Na5BrI4 in I4/mmm was studied in r2SCAN+SOC, where its average electron effective mass equals 0.30 m0.

Within OFR2, a neutral Sn vacancy (VSn) in Sn3AgZr5 in P6_3/mcm (36-atom cell, from the pure elements) (remark: doubtful: it includes the strain energy of another functional's geometry) is found to have an E_form of 3.27 eV.

Within LDA, Al5Co4Mn in P4/mmm is found to have a D(E) averaged from about 0.2 eV below to about 0.2 eV above E_F of 0.532 states/eV per atom, a spin polarization around the Fermi energy of -11.23 % and a largest atomic spin magnetic moment of 2.373 Bohr magnetons.

Within LDA, RuWB4(11-20) surface in P-6m2 (8.7 Å film) (remark: doubtful: it includes the strain energy of another functional's geometry) is found to have an E_surf of 3.64 J m-2.

Au4Y3LaGe4 in C2/m was studied in HSE06, where its computed E_g equals 0.00 eV.

Within LDA, Sn2Pb3Se2Te3(100) surface in C2/m (12.8 Å film) is found to have a conduction band minimum below the vacuum level of 4.18 eV.

Within LDA+U, a neutral Zr interstitial (Zr_i) in Zr2CuNaF11 in P-1 (30-atom cell) is found to have a net spin magnetic moment per cell of 0.000 Bohr magnetons and a largest atomic spin magnetic moment of 0.000 Bohr magnetons.

ThNiSi in I41md was studied in HSE06, where its D(E) averaged from about 0.2 eV below to about 0.2 eV above E_F equals 0.595 states/eV per atom.

Pt substituting for vanadium (Pt_V) in B-V2O5 (12.5% Pt) was studied in GGA-PBEsol, where its net spin magnetic moment per cell equals 1 Bohr magnetons and its largest atomic spin magnetic moment equals 0.238 Bohr magnetons.

Within r²SCAN, GaFe5(110) surface in C2/m (10.4 Å film) is found to have an E_surf of 2.48 J m-2.

Within HSE06, MnInF3 in C2/m (remark: not the ground state) is found to have a volume of 18.9 Å³/atom.

W substituting for Ti (WTi) (site 1 of 3) in Ti5TaC4Si2 in P-3m1 (1 in 20) was studied in r²SCAN, where its cell parameter a equals 3.079 Å, its c lattice constant equals 17.71 Å, its average distance from the dopant site to its 3 nearest neighbors equals 2.098 Å and its relative change in mean atomic volume equals -0.355 %.

Experiment gives CaO (Fm-3m) a mean surface energy of 1.31 J/m² (298 K, surface enthalpy). Within r2SCAN-L, CaO(0001) surface in P6_3/mmc (9.5 Å film) (remark: doubtful: it includes the strain energy of another functional's geometry) is found to have an E_surf of 0.70 J m-2.

Within BEEF-vdW, Pd substituting for Cu (PdCu) in Al8Cu3Ru in Pm-3m (1 in 6) is found to have a substitutional energy of -1.20 eV.

Within r²SCAN, neutral antisite Se on the Pb sublattice (SePb) (site 2 of 5) in Sn3Pb5SSe7 in Pm (32-atom cell, from the pure elements) is found to have an E_form of 2.15 eV.

Ni6Au5PdCo2 in C2 was studied in GGA-PBEsol, where its Pd–neighbour distance averaged over the 12 closest atoms equals 2.766 Å and its Au–neighbour distance averaged over the 12 closest atoms equals 2.722 Å.